Simulation summary

rutile SnO₂, vacancy-vacancy pair (V_{O}–V_{Sn}), in its lowest form at each charge by DD-r²SCAN (remark: the supercell may bias an open shell's anisotropy; not checked against measurements) -> lowest principal value of the elastic dipole tensor for q = -1, EF = E_VBM (positive = expansive) -0.3 eV, elastic dipole tensor, middle principal component, q = -1, EF at VBM, positive if the defect expands the lattice 2.1 eV, largest principal value of the elastic dipole tensor in charge state -1 with the Fermi level at the VBM (positive for lattice expansion) 19.8 eV